Within r²SCAN on HSE06 geometries, Zr on Al's site next to interstitial H in wurtzite AlN (space group P63mc) (charge -1, spin 1/2, about Cs symmetry, nucleus: Al with 4 N at 1.81 to 1.90 Å, 3.23 Å from the atom with the most spin, mean of 2 alike) (remark: the sign means little, as η is near 1) is found to have a quadrupole coupling eQVzz/h of ²⁷Al of 3.70 MHz. Within PBEsol on HSE06 geometries, Rh on Al's site in α-Al2O3 (space group R-3c) (charge -2, spin 1, about C3 symmetry, nucleus: Al with 6 O at 1.91 to 1.93 Å, 2.66 Å from the atom with the most spin) is found to have a quadrupole coupling eQVzz/h of ²⁷Al of 1.41 MHz and a net spin on the atom (in its Voronoi cell) of -0.003 electrons.